{"formula": "Si(100)-(2×1), with one H on each dimer atom", "case": "etch step (*Si)2(*SiH)Si(OCH3) + HF(g) → (*Si)2SiF(OCH3) + *SiH2 (HF breaking the Si-Si dimer bond), 1.18 nm² cell", "xc": "r²SCAN+rVV10", "zero-point correction to the activation barrier (from the adsorbed state) [eV]": -0.16, "zero-point correction to the transition-state energy (relative to the separated reactants) [eV]": -0.08, "zero-point correction to the adsorption energy before reaction [eV]": 0.08, "zero-point correction to the reaction energy (from the separated reactants to the product) [eV]": 0.03}
{"formula": "alpha-cristobalite SiO2 (101) surface, single silanol coverage 4.9 /nm²", "case": "reaction O-MoCl4* + H2 → O-MoHCl3* + HCl (co-reactant's ligand exchange; following O-H* + MoCl5 → O-MoCl4* + HCl; the grafted Mo is bonded to one O of the surface), 1.63 nm² cell", "xc": "r²SCAN+rVV10", "zero-point correction to the activation barrier (from the adsorbed state) [eV]": 0.06, "zero-point correction to the transition-state energy (relative to the separated reactants) [eV]": 0.12, "zero-point correction to the adsorption energy before reaction [eV]": 0.05, "zero-point correction to the reaction energy (from the separated reactants to the separated products) [eV]": 0.08}